Computed values

Formula  Space group  System  Theory  Remark  Result
Ca₂CuO₆W  #12  -  DFT (r2SCAN)  doubtful  electron band mass 0.83 mₑ
AuSr₄Zn₃  #25  -  AM05  -  calculated band gap 0.00 eV
nitronium nitrate (nitrogen(V) oxide)  -  at p = 1 GPa  r²SCAN+D4  -  electron band mass 7.85 mₑ
C₄H₆N₂Se₃  #14  at the lattice parameters of C₄H₆N₂S₃  rVV10  doubtful  orientationally averaged effective hole mass (harmonic average) 2.454 mₑ
Bi₄Br₃Ca₄IO₈  #8  -  DFT (r2SCAN)  -  orientationally averaged effective hole mass (harmonic average) 1.870 mₑ
NRb₃  #221  -  DFT-PBEsol  -  elastic stiffness constant C44 3.29 GPa; ν_H 0.364; polycrystalline longitudinal sound velocity 2.369 km s⁻¹; speed of sound (shear waves, polycrystal) 1.094 km s⁻¹; Debye temperature from elastic constants 100.1 K
CrTa₃Zr₂  #166  uniaxially strained by +2.4% along [11̄00]  hybrid DFT (HSE06)  -  calculated band gap 0.00 eV
Ga₂La  #191  uniaxially strained by -1% along [11̄00]  MS2  -  near-Fermi-level density of states (DOS, window half-width ≈ 0.2 eV) 0.535 states/eV per atom; Fermi velocity averaged over the Fermi surface 4.810 10⁵ m/s; E_strain 1.207 meV per atom; stress along the uniaxial loading direction (positive for tension) -1.530 GPa
Ge₂O₇Sr₃  #139  uniaxially strained by -1.5% along [110]  DFT-PBEsol  -  E_strain 2.351 meV per atom; stress along the uniaxial loading direction (positive for tension) -3.945 GPa
As₃Ga₂K₂  #14  uniaxially strained by +0.75% along [100]  hybrid DFT (HSE06)  -  calculated minimum vertical band gap 1.798 eV; orientationally averaged effective hole mass (harmonic average) 0.393 mₑ; E_strain 0.311 meV per atom; stress along the uniaxial loading direction (positive for tension) 0.499 GPa
NbAg2  P6/mmm  -  hybrid DFT (HSE06)  without LO-TO splitting  highest-frequency Γ mode without LO–TO splitting 191 cm^-1
CdCs₂F₄  #139  at the lattice parameters of Cs₂MnF₄  hybrid DFT (HSE06)  -  mean distance to the closest neighbouring atom 2.417 Å; mean bond length between the Cd site and its 6 nearest neighbours 2.204 Å
CoLiSnTi  #216  -  hybrid DFT (HSE06)  -  electron band mass 3.41 mₑ
C₂GaInNb₄  #187  ε_biax = -1.6% in the (0001) plane  optB88-vdW  -  near-Fermi-level density of states (DOS, window half-width ≈ 0.2 eV) 0.448 states/eV per atom
AlGaS₂Se  #36  ε_biax = +1.6% in the (010) plane  DD-r²SCANH  -  calculated minimum vertical band gap 3.658 eV
AuLi₂S₂Se₂Ta  #42  at the lattice parameters of Li₂AgTaSe₂S₂  hybrid DFT (HSE06)  -  mean distance to the closest neighbouring atom 2.393 Å; mean bond length between the Au site and its 4 nearest neighbours 2.611 Å